Cd2RbCsP2 (P-3m1)
functional: DFT (r2SCAN)
E_form: -0.45 eV atom⁻¹

Ti4Pt (R-3m)
functional: DFT (r2SCAN)
E_form: -0.49 eV atom⁻¹

Al2Ga2In3Sb7 (R3m)
functional: PET-OMAD-S+D3(BJ) (machine-learned potential)
E_form: -0.01 eV atom⁻¹

ordered Hf0.25Zr0.75C (Pm-3m)
functional: DFT (PBEsol)
E_form: -0.96 eV atom⁻¹

ZrCu2Hg (Fm-3m)
functional: r²SCAN+SOC
E_form: -0.20 eV atom⁻¹

Si2Ge3C (Cm)
functional: DFT (LDA)
remark: doubtful: it includes the strain energy of another functional's geometry
E_form: 0.22 eV atom⁻¹

Cu10AgAu (C2/m)
functional: r²SCAN+SOC
E_form: 0.02 eV atom⁻¹

Mg2SnGeSe6 (R3)
functional: DFT (LDA)
remark: doubtful: it includes the strain energy of another functional's geometry
E_form: -0.58 eV atom⁻¹

InAuAgY3 (I4/mmm)
functional: LAK
remark: doubtful: it includes the strain energy of another functional's geometry
E_form: -0.55 eV atom⁻¹

Au3Sr2Si (Pmm2)
functional: DFT (PBEsol)
E_form: -0.66 eV atom⁻¹

Cu2HgSnTe4 (I-42m)
functional: r²SCAN+SOC
E_form: -0.19 eV atom⁻¹

TiNb2Rh3 (P4/mmm)
functional: r²SCAN+rVV10
E_form: -0.58 eV atom⁻¹

Al2ZnNiBa (I4mm)
functional: PET-OMat-S (machine-learned potential)
E_form: -0.24 eV atom⁻¹

PdAg2Sn4 (R-3m)
functional: DFT (LDA)
remark: doubtful: it includes the strain energy of another functional's geometry
E_form: -0.13 eV atom⁻¹

Cu2NiSr (R3m)
functional: DFT (r2SCAN)
E_form: -0.04 eV atom⁻¹

AlIn2La (P4/mmm)
functional: hybrid DFT (HSE06)
E_form: -0.48 eV atom⁻¹